Calculated properties

transition-state theory on rev-vdW-DF2//r²SCAN+rVV10 run on bare Ru(0001), reaction Ru(dmbd)(CO)3 → Ru(dmbd)(CO)2* + CO* (Ru(dmbd)(CO)3 = tricarbonyl(2,3-dimethylbutadiene)ruthenium) at a full inhibitor layer of butanal (bound by butanal → C4H7O* + ½ H2; 3.8 per nm²), less one molecule per cell,, 1.57 nm² cell, gas at 10 Pa (remark: not checked against measurements; a higher saddle may lie on the way; an unconfirmed saddle; the inhibitors move aside, over an unknown barrier; the rate leaves out the wait in a deeper state, so may be far too fast; with estimated vibrations) finished: log₁₀ of the net reaction rate per surface site (s⁻¹) at 150 °C, side reactions ignored = 4.2, log₁₀ of the net reaction rate per surface site (s⁻¹) at 250 °C, side reactions ignored = 4.1, log₁₀ of the net reaction rate per surface site (s⁻¹) at 350 °C, side reactions ignored = 3.9